Computed values

| compound | system | functional | remark | result |
|---|---|---|---|---|
| clean Ru(0001) surface | reaction [C6H17N2Si]* + HfCp2Cl2 → Cl* + [C6H17N2Si]Hf(C5H5)2Cl* (HfCp2Cl2 = dichlorobis(cyclopentadienyl)hafnium) at a full inhibitor layer of bis(dimethylamino)dimethylsilane (bound by SiMe2(NMe2)2 → SiC6H17N2* + ½ H2; 1.9 per nm²), 1.57 nm² cell | optB88-vdW//r2SCAN+rVV10 | not checked against measurements; from a constrained structure, not a true saddle; the true top may be higher | E$_{TS}$ relative to the separated reactants 1.02 eV; activation barrier from the adsorbed state 1.83 eV |
| bare amorphous InGaZnO4 | Zr atom (bonded to 4 N, and to 2 O of the surface) of intact adsorbed Zr(NMe2)4, coverage 0.86 per nm² | HSE06 ΔSCF on r2SCAN+rVV10 geometries | not checked against measurements; one small patch, and a learned potential made the glass; partly dissociated, with a bond stretched by over 18%; less sure for a transition metal in a compound | core-level Zr 3d5/2 binding-energy shift (relative to Zr bonded to 4 N in gaseous Zr(NMe2)4) 2.28 eV |
| amorphous SiO$_2$ with 4.1 OH/nm² | reaction O-H* + Ru(tmm)(CO)3 → O-Ru(CO)3(tmm·H)* (Ru(tmm)(CO)3 = tricarbonyl(trimethylenemethane)ruthenium) at a full inhibitor layer of pivalic acid (bound by tBuCOOH + OH* → C5H9O2* + H2O; 2.8 per nm²), 1.45 nm² cell, gas at 10 Pa | transition-state theory on optB88-vdW//r2SCAN+rVV10 | not checked against measurements; one patch of a glass that a learned potential made; the slab has a lower form; with estimated vibrations | log10 of the rate constant from the adsorbed state in s⁻¹ at 250 °C -8.6 |
| polar o-phase (Pca21) HfO$_2$ (001) film with 6 layers of metal ions and vacuum on both sides | polar axis c, at +3% biaxial strain, with 1 × (OH⁻ added on the positive face and H⁺ added on the negative face) per 28 Å² cell | LDA on r2SCAN+rVV10 geometries | not checked against measurements; rough, as the bare film leaves this phase | reaction energy ΔE per +/− charge pair deposited on the surfaces of the adsorbate-free slab, with H$_2$O as reactant (negative if downhill) -0.629 eV |
| diamond cubic silicon | Sc$_{Si}$, net spin 0 μB at charge +1 and 1 μB at charge 0, in a metastable form at charge +1 | HSE06 + one-dimensional multiphonon theory | a lower electronic state was found; one charge would lose its carrier to a band; one vibration describes it poorly; such values missed their lab check badly, and real capture can be far faster | direct nonradiative multiphonon hole capture cross section at T = 300 K, initial charge state 0 1.6e-16 cm²; direct nonradiative multiphonon hole capture cross section at T = 150 K, initial charge state 0 5.8e-18 cm²; direct nonradiative multiphonon hole capture cross section at T = 450 K, initial charge state 0 4.2e-16 cm²; direct multiphonon rate coefficient for hole capture at T = 300 K into the defect with initial charge q = 0 2.5e-09 cm³/s; local Arrhenius activation energy of the cross-section for capturing a hole at charge 0, near 300 K 0.08 eV |